Computed values

When NaCl-type rubidium bromide is calculated with PBE0@PBE, the theoretical smallest valence-to-conduction band gap at the same k-point is 6.166 eV. In experiments on RbBr (Fm-3m), the band gap is 7.51 eV (NaCl structure).